DFT results

gaseous AlFBr2⁺, doublet, cation of: dibromofluoroaluminium by ωB97X-D3(BJ) -> Al Hirshfeld charge 0.80 e, F Hirshfeld charge -0.23 e, Hirshfeld net atomic charge on each bromine 0.21 e, net Hirshfeld spin population at the Al site 0.01, net Hirshfeld spin population at the F site 0.00, Hirshfeld spin population on each Br atom 0.50
gaseous AlH(SiH3)⁺, singlet, cation of: hydrido(silyl)aluminium by ωB97X-D3(BJ) -> Al Hirshfeld charge 0.84 e, Hirshfeld charge on the terminal H atom bonded to the central Al -0.07 e, Hirshfeld (stockholder) charge q on the silyl ligand 0.23 e
gaseous AlMe(NiPr2), name: (diisopropylamido)(methyl)aluminium by ωB97X-D3(BJ) -> Al Hirshfeld charge 0.35 e, Hirshfeld charge on the CH₃ ligand -0.18 e, Hirshfeld charge on the diisopropylamido ligand -0.17 e, net Hirshfeld spin population at the Al site 0.77, Hirshfeld spin population on the methyl ligand 0.12, Hirshfeld spin population on the diisopropylamido ligand 0.11
gaseous AlH(nBu)⁺, singlet, cation of: butylhydridoaluminium by ωB97X-D3(BJ) -> Al Hirshfeld charge 0.76 e, Hirshfeld charge on the terminal H atom bonded to the central Al -0.09 e, Hirshfeld charge on the butyl ligand 0.34 e
gaseous AlCl2(StBu)⁻, doublet, anion of: (tert-butanethiolato)dichloroaluminium by ωB97X-D3(BJ) -> Al Hirshfeld charge 0.10 e, lowest Hirshfeld (stockholder) charge at any one chlorine centre -0.36 e, most positive Hirshfeld charge on a single Cl atom -0.34 e, Hirshfeld charge on the tert-butanethiolato ligand -0.40 e, net Hirshfeld spin population at the Al site 0.71, lowest integrated spin density on a single Cl atom (Hirshfeld partitioning) 0.07
gaseous AlCl2(SH)⁻, doublet, anion of: dichloro(sulfanyl)aluminium by ωB97X-D3(BJ) -> Al Hirshfeld charge 0.07 e, Hirshfeld net atomic charge on each chlorine -0.37 e, Hirshfeld charge of the sulfanyl group -0.34 e, net Hirshfeld spin population at the Al site 0.74, Hirshfeld spin population on each Cl atom 0.08, Hirshfeld spin population on the sulfanyl ligand 0.11
gaseous AlMe3(NMe3)⁺, doublet, cation of: trimethyl(trimethylamine)aluminium by ωB97X-D3(BJ) -> Al Hirshfeld charge 0.52 e, least positive partial charge on a single methyl ligand from Hirshfeld population analysis -0.13 e, maximum Hirshfeld charge on a single methyl ligand 0.24 e, Hirshfeld charge on the trimethylamine ligand 0.49 e, net Hirshfeld spin population at the Al site 0.12, lowest methyl ligand spin population (Hirshfeld) 0.04
gaseous Al(NEt2)2⁺, singlet, cation of: bis(diethylamido)aluminium by ωB97X-D3(BJ) -> Al Hirshfeld charge 0.68 e, Hirshfeld charge on each diethylamido ligand 0.16 e
gaseous AlBr3(thf), name: tribromo(tetrahydrofuran)aluminium by ωB97X-D3(BJ) -> Al Hirshfeld charge 0.34 e, lowest Hirshfeld (stockholder) charge at any one bromine centre -0.23 e, most positive Hirshfeld charge on a single Br atom -0.22 e, Hirshfeld charge on the tetrahydrofuran ligand 0.34 e
gaseous AlF3(PMe3), name: trifluoro(trimethylphosphine)aluminium by ωB97X-D3(BJ) -> Al Hirshfeld charge 0.51 e, Hirshfeld net atomic charge on each fluorine -0.33 e, Hirshfeld charge on the trimethylphosphine ligand 0.47 e
gaseous Al(CF3)Cl, name: chloro(trifluoromethyl)aluminium by ωB97X-D3(BJ) -> Al Hirshfeld charge 0.44 e, Hirshfeld (stockholder) charge of the trifluoromethyl moiety -0.24 e, Cl Hirshfeld charge -0.20 e, net Hirshfeld spin population at the Al site 0.77, spin population on CF₃ (Hirshfeld) 0.15, net Hirshfeld spin population at the Cl site 0.08
gaseous Al(vinyl)2, name: divinylaluminium by ωB97X-D3(BJ) -> Al Hirshfeld charge 0.40 e, Hirshfeld charge on each vinyl ligand -0.20 e, net Hirshfeld spin population at the Al site 0.78, Hirshfeld spin population on each vinyl ligand 0.11
gaseous AlH(PH3), name: hydrido(phosphine)aluminium by ωB97X-D3(BJ) -> Al Hirshfeld charge 0.04 e, Hirshfeld charge on the terminal H atom bonded to the central Al -0.20 e, net Hirshfeld charge of the phosphine fragment 0.17 e
gaseous AlMe2(NH2)⁺, doublet, cation of: amidodimethylaluminium by ωB97X-D3(BJ) -> Al Hirshfeld charge 0.74 e, Hirshfeld charge on each CH3 ligand -0.06 e, stockholder (Hirshfeld) charge on the amido ligand 0.37 e, net Hirshfeld spin population at the Al site 0.03, Hirshfeld spin population ρ_spin of each coordinated methyl group 0.05, Hirshfeld spin population on the NH2 ligand 0.88
gaseous AlH2(OEt)⁺, doublet, cation of: ethoxodihydridoaluminium by ωB97X-D3(BJ) -> Al Hirshfeld charge 0.74 e, charge from Hirshfeld population analysis on each terminal H bound to the central Al -0.09 e, net Hirshfeld charge on the ethoxide ligand 0.43 e, net Hirshfeld spin population at the Al site 0.02, Hirshfeld spin on each terminal H bound directly to the central Al 0.03, ethoxy group spin population (Hirshfeld) 0.91
gaseous AlPhCl2⁺, doublet, cation of: dichloro(phenyl)aluminium by ωB97X-D3(BJ) -> Al Hirshfeld charge 0.59 e, Hirshfeld charge on the phenyl ligand 0.70 e, Hirshfeld net atomic charge on each chlorine -0.14 e, net Hirshfeld spin population at the Al site 0.00, Hirshfeld spin population on the phenyl ligand 1, Hirshfeld spin population on each Cl atom 0.00
gaseous AlCl3(thf)⁺, doublet, cation of: trichloro(tetrahydrofuran)aluminium by ωB97X-D3(BJ) -> Al Hirshfeld charge 0.51 e, lowest Hirshfeld (stockholder) charge at any one chlorine centre -0.13 e, most positive Hirshfeld charge on a single Cl atom 0.07 e, Hirshfeld charge on the tetrahydrofuran ligand 0.49 e, net Hirshfeld spin population at the Al site 0.01, lowest integrated spin density on a single Cl atom (Hirshfeld partitioning) 0.00
gaseous Al(Me-amd)⁻, doublet, anion of: (N,N'-dimethylacetamidinato)aluminium by ωB97X-D3(BJ) (remark: the ion is at best metastable) -> Al Hirshfeld charge -0.19 e, Hirshfeld charge on the N,N'-dimethylacetamidinato ligand -0.81 e, net Hirshfeld spin population at the Al site 0.21, Hirshfeld spin population on the N,N'-dimethylacetamidinato ligand 0.79
gaseous AlH⁺, doublet, cation of: aluminium monohydride by ωB97X-D3(BJ) -> Al Hirshfeld charge 1.01 e, H Hirshfeld charge -0.01 e, net Hirshfeld spin population at the Al site 0.75, net Hirshfeld spin population at the H site 0.25
gaseous AlEtCl2, name: dichloro(ethyl)aluminium by ωB97X-D3(BJ) -> Al Hirshfeld charge 0.55 e, Hirshfeld charge of the ethyl ligand -0.14 e, Hirshfeld net atomic charge on each chlorine -0.20 e
gaseous AlH3(SMe2)⁺, doublet, cation of: (dimethyl sulfide)trihydridoaluminium by ωB97X-D3(BJ) -> Al Hirshfeld charge 0.53 e, minimum q_Hirshfeld among terminal H ligands of the central Al atom -0.10 e, highest Hirshfeld charge on a terminal H atom bonded to the central Al 0.01 e, Hirshfeld charge on the dimethyl sulfide ligand 0.57 e, net Hirshfeld spin population at the Al site 0.33, minimum Hirshfeld N_α − N_β for one terminal H on the central Al 0.00
gaseous AlCl2(NMe2)⁻, doublet, anion of: dichloro(dimethylamido)aluminium by ωB97X-D3(BJ) -> Al Hirshfeld charge 0.13 e, Hirshfeld net atomic charge on each chlorine -0.36 e, partial charge of the N(CH₃)₂ ligand by Hirshfeld partitioning -0.41 e, net Hirshfeld spin population at the Al site 0.74, Hirshfeld spin population on each Cl atom 0.08, Hirshfeld spin density on the NMe2 ligand 0.11
gaseous Al(OiPr), name: isopropoxoaluminium by ωB97X-D3(BJ) -> Al Hirshfeld charge 0.24 e, net Hirshfeld charge on the OiPr ligand -0.24 e
gaseous Al(OH), name: hydroxoaluminium by ωB97X-D3(BJ) -> Al Hirshfeld charge 0.25 e, charge on the hydroxy group from Hirshfeld population analysis -0.25 e